Crystal, Symmetry, Method, r2SCAN band gap without spin-orbit coupling [eV], measured
monoclinic CsTlGeOSe2, #12, r2SCAN, 2.42, -
orthorhombic rubidium potassium fluoride RbK3F4, #65, r2SCAN, 6.70, -
triclinic C17H23NO4, #1, r2SCAN, 4.16, -
monoclinic CH3NH3SnCl3, #6, r2SCAN, 2.42, -
HgCdS2, I-42d, r2SCAN, 0.67, -
Na4SnSe4, P-421c, r2SCAN, 2.03, Na4SnSe4 (tetragonal): band gap 2.17 eV (single crystal)
monoclinic C10H17N3O4, #4, r2SCAN, 5.03, -
Rb2PtPo2, Immm, r2SCAN, 0.83, -
monoclinic C11H7N, #4, r2SCAN, 2.72, -
hexagonal CsKPo2, #187, r2SCAN, 0.22, -
monoclinic C13H14N2O4, #4, r2SCAN, 3.45, -
hexagonal barium strontium arsenide BaSrAs2, #189, r2SCAN, 0.59, -